Simulation summary

1. PdRuTi₆ (Pm-3): LDA min. optical phonon freq. at Γ (imag. as negative) 37.63 1/cm
2. CuNi₂Co₃ (C2/m): EAM (force field) min. optical phonon freq. at Γ (imag. as negative) 131.9 1/cm
3. CaPAsO₆ (P312): SevenNet-0 (machine-learned potential) min. optical phonon freq. at Γ (imag. as negative) 188.3 1/cm
4. In₂AuNi₂ (P3m1): HSE06 min. optical phonon freq. at Γ (imag. as negative) 93.74 1/cm
5. L12 TiAl3 (Pm-3m): PBEsol min. optical phonon freq. at Γ (imag. as negative) 262.7 1/cm
6. C₂H₆Br₅SeTa (Cmc2₁): PET-OMat-S+D3(BJ) (machine-learned potential) min. optical phonon freq. at Γ (imag. as negative) 16.89 1/cm
7. SbVO₄ (I4₁/a): PET-OMAD-S+D3(BJ) (machine-learned potential) min. optical phonon freq. at Γ (imag. as negative) -87.80 1/cm
8. SnSc₂CdO₆ (R3): SevenNet-l3i5 (machine-learned potential) min. optical phonon freq. at Γ (imag. as negative) 95.84 1/cm
9. TaRh (P21/m): PBEsol min. optical phonon freq. at Γ (imag. as negative) 78.06 1/cm
10. Cu₃K₂RbSb₂ (R-3m): PBEsol min. optical phonon freq. at Γ (imag. as negative) -38.36 1/cm
11. Li2PbF6 (P321): PET-MAD-S 1.6 (machine-learned potential) min. optical phonon freq. at Γ (imag. as negative) 45.38 1/cm
12. Y₂Sb (P4/nmm): PET-MAD-S 1.6 (machine-learned potential) min. optical phonon freq. at Γ (imag. as negative) 74.45 1/cm
13. Si₅Se₇ (C2/m): PET-OMat-S (machine-learned potential) (remark: doubtful: it relaxed to a cell whose proportions differ from the given one's by over 8%) min. optical phonon freq. at Γ (imag. as negative) 28.80 1/cm
14. C₂H₉N₄O₄Sb (Cc): SevenNet-0+D3(BJ) (machine-learned potential) min. optical phonon freq. at Γ (imag. as negative) 29.56 1/cm
15. AgSeO3 (C2/m): LDA min. optical phonon freq. at Γ (imag. as negative) -41.73 1/cm
16. ZrRuCoAl (F-43m): PBEsol min. optical phonon freq. at Γ (imag. as negative) 217.8 1/cm
17. In₈N₇Sb (P-4m2): PET-OMAD-S (machine-learned potential) min. optical phonon freq. at Γ (imag. as negative) 56.67 1/cm
18. CH₆BF₄N₃ (R3m), under an applied pressure of 1 GPa: rVV10 min. optical phonon freq. at Γ (imag. as negative) 62.23 1/cm
19. AlCsSe₂ (C2/c): SevenNet-l3i5+D3(BJ) (machine-learned potential) min. optical phonon freq. at Γ (imag. as negative) 29.68 1/cm
20. GaAl3P4 (P-43m): PBEsol min. optical phonon freq. at Γ (imag. as negative) 113.8 1/cm, average high-frequency dielectric constant 8.893, long-wavelength index of refraction (isotropic average) 2.982, optical anisotropy Δn (n_e − n_o) 0.000
21. Ni₅CoTe₈ (F-43m): SevenNet-l3i5 (machine-learned potential) min. optical phonon freq. at Γ (imag. as negative) 48.89 1/cm
22. Pd8Ag (I4/mmm): GFN1-xTB (tight binding) min. optical phonon freq. at Γ (imag. as negative) 95.40 1/cm
23. ZnCdNa₂F₆ (Fm-3m): PBEsol min. optical phonon freq. at Γ (imag. as negative) -136.4 1/cm
24. Ga₂Ti (Cmmm): SevenNet-0 (machine-learned potential) min. optical phonon freq. at Γ (imag. as negative) 95.71 1/cm
25. SrLi₂Se₂ (P-3m1): r2SCAN min. optical phonon freq. at Γ (imag. as negative) 102.5 1/cm
26. KHBr2 (R-3m): PBEsol min. optical phonon freq. at Γ (imag. as negative) 53.67 1/cm, average high-frequency dielectric constant 2.404, long-wavelength index of refraction (isotropic average) 1.551, optical anisotropy Δn (n_e − n_o) 0.267
27. MgHg2ZnTe4 (P-4m2): PBEsol min. optical phonon freq. at Γ (imag. as negative) 23.18 1/cm
28. RhIrCr₂Hf₄ (P4/mmm): SevenNet-l3i5 (machine-learned potential) min. optical phonon freq. at Γ (imag. as negative) 33.98 1/cm
29. CO₂ phase III, under an applied pressure of 6 GPa: r2SCAN+D3(BJ) min. optical phonon freq. at Γ (imag. as negative) 106.0 1/cm
30. CuCaSrO₂F₂ (Cmcm): PBEsol min. optical phonon freq. at Γ (imag. as negative) 108.6 1/cm
31. C₂N₄O₄S₃ (C2/c), under an applied pressure of 4.5 GPa: HSE06+D3(BJ) min. optical phonon freq. at Γ (imag. as negative) 60.23 1/cm
32. Ir₂UGe₂ (I4/mmm), (001) in-plane biaxial strain of +2%: PBEsol (remark: not the ground state) min. optical phonon freq. at Γ (imag. as negative) 86.60 1/cm